Computed values

CdZn2Se3 (space group P3m1) by PBEsol → computed band gap 0.71 eV
ordered MoS0.5Se1.5 (space group P3m1), +2% biaxial strain in the (0001) plane by HSE06@PBE → computed band gap 0.95 eV
KAu3S2 (space group C2/m) by r2SCAN → computed band gap 1.45 eV
ordered In1.5Ga0.5O3 (space group R3), +1.2% shear strain between [0001] and [11-20] by HSE06@PBE → computed band gap 2.61 eV